Calculated properties

crystal, symmetry, method, conduction-band density-of-states effective mass [mₑ], effective DOS N_c (T = 300 K) [cm^-3], energy separation between the two lowest conduction bands [eV], effective mass (holes) [mₑ], m_dh* [mₑ], effective valence band density of states (300 K) [cm^-3]
BiCuMo2O8, P1, DFT (r2SCAN), 2.6, 1e+20, 0.35, 4.9, 7.6, 5.3e+20